Calculated properties

- one additional N atom incorporated in an amorphous Ti₃₅Si₂₂N₄₃ matrix, average over simulation cells: r²SCAN on a learned potential's geometries (remark: a learned potential made the glass; too high, as those sites weren't relaxed in DFT) median ΔE_site of the other sites above the global-minimum site 3.33 eV
- an extra N atom in amorphous Ti35Al15N50, mean over cells: r²SCAN on a learned potential's geometries (remark: a learned potential made the glass; too high, as those sites weren't relaxed in DFT) median ΔE_site of the other sites above the global-minimum site 3.65 eV
- one additional F atom incorporated in an amorphous Cu₅₀Ta₅₀ matrix, average over simulation cells: r²SCAN on a learned potential's geometries (remark: a learned potential made the glass; too high, as those sites weren't relaxed in DFT) median ΔE_site of the other sites above the global-minimum site 1.29 eV